r²SCAN predicts that Sc4Ni2CuAg (R-3m) has a real permittivity ε′ at 633 nm of 1.1 and an ε_2 at 633 nm of 8.3.